Calculated properties

BaCu2P4 in Fddd, r2SCAN structure, axes a < b < c / PBEsol + Boltzmann transport with a constant relaxation time (remark: the same calculation in r2SCAN missed its lab check on Hall coefficients for a constant mean free path) / ordinary weak-field Hall coefficient at 295 K (negative if electron-like) (field along a) -7.24 ×10⁻¹⁰ m³/C / ordinary weak-field Hall coefficient at 295 K (negative if electron-like) (field along b) -5.52 ×10⁻¹⁰ m³/C / ordinary weak-field Hall coefficient at 295 K (negative if electron-like) (field along c) 3.12 ×10⁻¹⁰ m³/C / ordinary weak-field Hall coefficient at 295 K (negative if electron-like) (averaged over directions) -3.21 ×10⁻¹⁰ m³/C
CdLa4Ru in F-43m, #216, at the r2SCAN equilibrium geometry / HSE06 + Boltzmann transport with a constant mean free path (remark: the same calculation in r2SCAN missed its lab check) / ordinary weak-field Hall coefficient at 295 K (negative if electron-like) 4.18 ×10⁻¹⁰ m³/C
Ru2Y5 in C2/c, #15, r²SCAN geometry, b < c < a setting / LAK + Boltzmann transport with a constant relaxation time (remark: the same calculation in r2SCAN missed its lab check on Hall coefficients for a constant mean free path) / ordinary weak-field Hall coefficient at 295 K (negative if electron-like) (averaged over directions) -11.2 ×10⁻¹⁰ m³/C
Al2LuNi in Cmcm, #63, geometry optimized at the r²SCAN level, axis convention a < c < b / r2SCAN with spin–orbit coupling + Boltzmann transport with a constant mean free path (remark: the same calculation in r2SCAN missed its lab check; a component's sign depends on the scattering that is assumed; so anisotropic that a polycrystal's value can lie far from the mean) / ordinary weak-field Hall coefficient at 295 K (negative if electron-like) (field along a) 1.26 ×10⁻¹⁰ m³/C / ordinary weak-field Hall coefficient at 295 K (negative if electron-like) (field along b) 4.41 ×10⁻¹⁰ m³/C / ordinary weak-field Hall coefficient at 295 K (negative if electron-like) (field along c) 2.54 ×10⁻¹⁰ m³/C / ordinary weak-field Hall coefficient at 295 K (negative if electron-like) (averaged over directions) 2.74 ×10⁻¹⁰ m³/C